formula, symmetry, functional, real part of the dielectric function at 633 nm, imaginary part of the dielectric function at 633 nm
AgCuSc2, Fm-3m, r2SCAN meta-GGA, -2.6, 6.4
Sc3Pd12Sb, P4/mmm, r2SCAN meta-GGA, 12, 25
Ga2Rh5Si, Pbam, r2SCAN meta-GGA, 1.2, 31
W2Y2Si2C, C2/m, r2SCAN meta-GGA, 5.7, 17
Ir2RuY5, Pbam, r2SCAN meta-GGA, 4.7, 21
Rh2NiMo, Pmmn, r2SCAN meta-GGA, 8.4, 49
Mo3Te2S4, P3m1, r2SCAN+rVV10, 17, 9.1
BaAg6Zn6, Immm, r2SCAN meta-GGA, -17, 15
Au4RhSc5, P4/mmm, r2SCAN meta-GGA, -3.4, 5.6
Mg2Ag3Ga2, Immm, r2SCAN meta-GGA, -18, 18
BiSnLa4Te2, P2/m, r2SCAN+rVV10, 8.5, 8.7
La3SiTe2, Immm, r2SCAN+rVV10, 6.4, 6.8
Ba2BiSb, Amm2, r2SCAN+rVV10, 14, 10
Bi2Y6TeSe3, C2/m, r2SCAN+rVV10, 2.3, 6.8
Pt5Pd2Ti2, C2/m, r2SCAN meta-GGA, 7.4, 33
Ga5Ir3Ca2, Ibam, r2SCAN meta-GGA, 1.8, 17